First-principles data

With PBEsol on HSE06 geometries, we obtain for the La_Hf–La_Hf complex in ferroelectric orthorhombic hafnium oxide (charge -1, spin 1/2, about C1 symmetry, nucleus: O with 3 Hf at 2.13 to 2.23 Å and 1 O at 2.25 Å, with the most spin) (remark: this charge is never the stable one; the defect's images may have set the spin's place; the electron may be partly the host's own) an isotropic ¹⁷O hyperfine constant A_iso of -35.3 MHz, a ¹⁷O anisotropic hfi parameter (A∥ − a)/2 of -69.1 MHz, a ¹⁷O NQCC of -5.94 MHz and a local spin population from Voronoi analysis of 0.443 electrons.

Calculations on the V_Mg–Sc_Mg complex in magnesium oxide (MgO) (space group Fm3̄m, #225) (charge 0, spin 1/2, about Cs symmetry, nucleus: O with 6 Mg at 2.08 to 2.15 Å, 2.94 Å from the atom with the most spin) with PBEsol on HSE06 geometries (remark: HSE06, which gave the structure, may spread the hole too far) yield an isotropic ¹⁷O hyperfine constant A_iso of -0.77 MHz, a ¹⁷O anisotropic hfi parameter (A∥ − a)/2 of -5.00 MHz, a ¹⁷O NQCC of -0.62 MHz and a local spin population from Voronoi analysis of 0.031 electrons.

Calculations on a Ga_Zr center in baddeleyite (zirconia) (charge +1, spin 1, about C1 symmetry, nucleus: O with 1 Ga at 2.13 Å and 2 Zr at 2.28 to 2.36 Å, with the most spin) with DD-PBE0 on HSE06 geometries (remark: a lower, rearranged state exists) yield an isotropic ¹⁷O hyperfine constant A_iso of -21.9 MHz, a ¹⁷O anisotropic hfi parameter (A∥ − a)/2 of -63.2 MHz, a ¹⁷O NQCC of -14.1 MHz and a local spin population from Voronoi analysis of 0.874 electrons.

With r2SCAN on HSE06 geometries, we obtain for the V_O–B_Si complex in zircon-type hafnium silicate (charge 0, spin 1/2, about Cs symmetry, nucleus: O with 1 Si at 1.63 Å and 2 Hf at 2.10 to 2.26 Å, 2.1 Å from the atom with the most spin) (remark: in a test radical the isotropic part was over 25% off the all-electron value) an isotropic ¹⁷O hyperfine constant A_iso of -27.1 MHz and a ¹⁷O anisotropic hfi parameter (A∥ − a)/2 of -1.43 MHz.

With PBEsol on HSE06 geometries, we obtain for Ir on Ga's site in InGaZnO4 (space group P2/m) (Ga and Zn ordered in rows, charge 0, spin 1, about Cs symmetry, nucleus: O with 2 Zn at 1.96 Å, 1 Ga at 2.04 Å and 1 Ir at 2.10 Å, 2.1 Å from the atom with the most spin) an isotropic ¹⁷O hyperfine constant A_iso of -45.2 MHz, a ¹⁷O anisotropic hfi parameter (A∥ − a)/2 of -7.78 MHz, a ¹⁷O NQCC of -2.58 MHz and a local spin population from Voronoi analysis of 0.221 electrons.

Calculations on Si on Al's site next to interstitial O in alpha-Al2O3 (space group R-3c) (charge 0, spin 1/2, about C1 symmetry, nucleus: O with 3 Al at 1.83 to 1.94 Å and 1 O at 1.89 Å, 1.89 Å from the atom with the most spin) with DD-PBE0 on HSE06 geometries (remark: this charge is never the stable one) yield an isotropic ¹⁷O hyperfine constant A_iso of -69.6 MHz, a ¹⁷O anisotropic hfi parameter (A∥ − a)/2 of -81.6 MHz, a ¹⁷O NQCC of -4.97 MHz and a local spin population from Voronoi analysis of 0.457 electrons.

With PBEsol on HSE06 geometries, we obtain for a Mn_La center in hexagonal lanthanum oxide (space group P3̄m1, #164) (charge 0, spin 2, about C1 symmetry, nucleus: O with 3 La at 2.28 to 2.34 Å, 3.15 Å from the atom with the most spin) an isotropic ¹⁷O hyperfine constant A_iso of -1.80 MHz, a ¹⁷O anisotropic hfi parameter (A∥ − a)/2 of -0.87 MHz, a ¹⁷O NQCC of 1.12 MHz and a local spin population from Voronoi analysis of 0.021 electrons.

Calculations on an Y_Ge center in rutile germanium dioxide (space group P4₂/mnm, #136) (charge 0, spin 1/2, about Cs symmetry, nucleus: O with 2 Ge at 1.93 to 1.96 Å and 1 Y at 2.30 Å, with the most spin) with PBEsol on HSE06 geometries yield an isotropic ¹⁷O hyperfine constant A_iso of -14.3 MHz, a ¹⁷O anisotropic hfi parameter (A∥ − a)/2 of -52.0 MHz, a ¹⁷O NQCC of -1.71 MHz and a local spin population from Voronoi analysis of 0.349 electrons.

Calculations on Ir on Si's site in α-quartz SiO2 (space group P3221) (charge -1, spin 1, about C2 symmetry, nucleus: O with 2 Si at 1.59 to 1.61 Å, 4.35 Å from the atom with the most spin, mean of 2 alike) with r2SCAN on HSE06 geometries (remark: in a test radical the isotropic part was over 25% off the all-electron value) yield an isotropic ¹⁷O hyperfine constant A_iso of -0.86 MHz and a ¹⁷O anisotropic hfi parameter (A∥ − a)/2 of -0.20 MHz.

Calculations on F on O's site next to F on O's site in rutile TiO2 (space group P42/mnm) (charge +1, spin 1/2, about C1 symmetry, nucleus: O with 3 Ti at 1.86 to 2.04 Å, 2.04 Å from the atom with the most spin) with DD-PBE0 on HSE06 geometries (remark: this charge is never the stable one) yield an isotropic ¹⁷O hyperfine constant A_iso of 4.88 MHz, a ¹⁷O anisotropic hfi parameter (A∥ − a)/2 of -2.22 MHz and a local spin population from Voronoi analysis of 0.013 electrons.

Calculations on the N_O–Ga_Hf complex in HZO (HfZrO₄) (space group Pc, #7) (polar orthorhombic phase, Hf and Zr in alternate (001) planes, charge +3, spin 1/2, on the O site with 1 Hf and 2 Zr at a mean 2.11 Å, about C1 symmetry, nucleus: O with 1 N at 1.30 Å, 1 Zr at 2.20 Å and 1 Hf at 2.42 Å, 1.3 Å from the atom with the most spin) with PBEsol on HSE06 geometries yield an isotropic ¹⁷O hyperfine constant A_iso of -14.1 MHz, a ¹⁷O anisotropic hfi parameter (A∥ − a)/2 of -44.0 MHz, a ¹⁷O NQCC of -10.6 MHz and a local spin population from Voronoi analysis of 0.258 electrons.

With HSE06, we obtain for the Li_Ga–Hf_Ga complex in β-gallium oxide (space group C2/m, #12) (charge 0, spin 1/2, on the Ga site with 6 O at a mean 2.00 Å and the Ga site with 6 O at a mean 2.00 Å, about C1 symmetry, nucleus: O with 2 Ga at 1.80 to 1.81 Å and 1 Li at 1.98 Å, 2.91 Å from the atom with the most spin) an isotropic ¹⁷O hyperfine constant A_iso of -8.72 MHz, a ¹⁷O anisotropic hfi parameter (A∥ − a)/2 of -5.95 MHz, a ¹⁷O NQCC of 5.77 MHz, a η of 0.55, a local spin population from Voronoi analysis of 0.033 electrons and a spin-up minus spin-down s occupation in the atom's PAW sphere of 0.001 electrons.

With HSE06, we obtain for Hf on Y's site next to a vacancy of O in cubic Y2O3 (space group Ia-3) (charge 0, spin 1/2, on the Y site with 6 O at a mean 2.28 Å, about C1 symmetry, nucleus: O with 4 Y at 2.23 to 2.31 Å, 2.31 Å from the atom with the most spin) an isotropic ¹⁷O hyperfine constant A_iso of -12.1 MHz, a ¹⁷O anisotropic hfi parameter (A∥ − a)/2 of -3.13 MHz, a ¹⁷O NQCC of -1.09 MHz, a η of 0.22, a local spin population from Voronoi analysis of 0.062 electrons and a spin-up minus spin-down s occupation in the atom's PAW sphere of 0.001 electrons.

Calculations on the V_In–Hf_In complex in c-indium oxide (charge -1, spin 1/2, on the In site with 6 O at a mean 2.18 Å and the In site with 6 O at a mean 2.19 Å, about C1 symmetry, nucleus: O with 3 In at 2.16 to 2.30 Å, with the most spin) with DD-PBE0 on HSE06 geometries (remark: this charge is never the stable one) yield an isotropic ¹⁷O hyperfine constant A_iso of -42.9 MHz, a ¹⁷O anisotropic hfi parameter (A∥ − a)/2 of -128 MHz, a ¹⁷O NQCC of -14.1 MHz and a local spin population from Voronoi analysis of 0.883 electrons.

With HSE06, we obtain for the Hᵢ–F_O complex in zircon (ZrSiO₄) (charge -1, spin 1/2, about C1 symmetry, nucleus: O with 1 Si at 1.61 Å and 2 Zr at 2.19 Å, 2.19 Å from the atom with the most spin, the lower in isotropic coupling's size of 2 such) an isotropic ¹⁷O hyperfine constant A_iso of 1.90 MHz, a ¹⁷O anisotropic hfi parameter (A∥ − a)/2 of -1.88 MHz, a local spin population from Voronoi analysis of 0.037 electrons and an integrated p spin density inside the atomic PAW sphere of 0.002 electrons.

Calculations on a Mn_Ti center in tetragonal strontium titanate (space group I4/mcm, #140) (charge -1, spin 2, about C1 symmetry, nucleus: O with 1 Mn at 1.92 Å, 1 Ti at 1.96 Å and 4 Sr at 2.70 to 2.79 Å, 1.92 Å from the atom with the most spin) with HSE06 (remark: some of the distortion may be the host's own) yield an isotropic ¹⁷O hyperfine constant A_iso of 0.20 MHz, a ¹⁷O anisotropic hfi parameter (A∥ − a)/2 of 1.64 MHz, a ¹⁷O NQCC of -3.29 MHz, a η of 0.10, a local spin population from Voronoi analysis of 0.019 electrons and a spin-up minus spin-down s occupation in the atom's PAW sphere of -0.001 electrons.

Calculations on the Liᵢ–Cu_Zn complex in wurtzite zinc oxide (space group P6₃mc, #186) (charge +1, spin 1/2, about C1 symmetry, nucleus: O with 4 Zn at 1.96 to 1.98 Å, 4.87 Å from the atom with the most spin) with DD-PBE0 on HSE06 geometries yield an isotropic ¹⁷O hyperfine constant A_iso of -1.30 MHz, a ¹⁷O anisotropic hfi parameter (A∥ − a)/2 of -0.68 MHz, a ¹⁷O NQCC of -0.38 MHz and a local spin population from Voronoi analysis of 0.003 electrons.